DFT results

Calculations on Ta at the Σ9 (221)[1-10] symmetric tilt grain boundary in fcc Rh (substitutional at Rh site, 4.62 solute atoms/nm²) with r²SCAN yield a minimum Ta-Rh distance of 2.67 Å, a shortest Ta–Ta interatomic distance of 2.69 Å, a Bader partial charge on the Ta solute of 1.38 e and a dilation normal to the GB plane relative to the clean GB of 0.09 Å.